Simulation summary

When Al(CH₃CH(CH₂)CH₃)2Cp on the Al-terminated Ni₂Al₃(101̄1) surface is calculated with detailed balance with unit sticking on optB88-vdW//rev-vdW-DF2 (remark: the same calculation in rev-vdW-DF2 missed its lab check on binding energies; an adsorbate's ring lies on the surface, and has nearly left its metal), the log10 of the desorption rate constant in s⁻¹ at 200 °C is -3.2, the log10 of the desorption rate constant in s⁻¹ at 300 °C is 0.8 and the log10 of the desorption rate constant in s⁻¹ at 400 °C is 3.6. We ran detailed balance with unit sticking on RPBE//rev-vdW-DF2 on adsorbed CH₃NHCCH on θ-CuAl₂(101) with mixed Al/Cu termination (remark: the same calculation in rev-vdW-DF2 missed its lab check on binding energies) and found that its log10 of the desorption rate constant in s⁻¹ at 200 °C is -0.4, its log10 of the desorption rate constant in s⁻¹ at 300 °C is 2.9 and its log10 of the desorption rate constant in s⁻¹ at 400 °C is 5.2.